rhombohedral RuIr intermetallic [R-3m, rhombohedral] by DFT-PBE => mean density of states in a window of roughly ±0.2 eV centred on EF 0.889 states/eV per atom, average vF 7.201 10⁵ m/s
Ti2CN [R-3m], neutral N vacancy, 28-atom cell, from the pure elements by DFT-PBEsol => defect formation enthalpy ΔHf 2.69 eV
orthorhombic HfSnO4 (hafnium tin oxide) [Cmmm, orthorhombic] by DFT-PBE => volume 12.7 Å3/atom
trigonal Te, (10-11) facet, 9.6 Å thick layer by WC => work function φ 4.39 eV [expt.: Te (P3121): work function 4.73 eV (approximate, photoelectric threshold)]
triclinic Ag3VO4 (silver vanadium oxide) [P-1, triclinic], N_O (3-fold site), substituted fraction x = 1/16 by DFT-r2SCAN => lattice parameter a 4.998 angstrom, b 5.608 angstrom, unit-cell parameter c 9.433 angstrom, average distance from the dopant site to its nearest neighbor 1.763 angstrom, volume change per atom -0.802 %
Si-II, (001) facet, 12.4 Å thick layer by SCC-DFTB (tight binding) => specific surface energy 0.98 J m-2 [expt.: Si (Fd-3m): surface energy 1.24 J/m² (single crystal, solid-vapour)]
trigonal As1 Ge2 Sb1 Te5 [P3m1, trigonal], V_Te^{×} (next to 3 Ge and 3 Sb), simulation box of 36 atoms by DFT (LDA) => calculated width of the largest electronic gap close to EF 0.285 eV, calculated HOMO-LUMO gap 0.000 eV
tetragonal ordered Ta0.5Nb0.5Ru [P4/mmm, tetragonal] by DFT-r2SCAN => volume 15.9 Å3/atom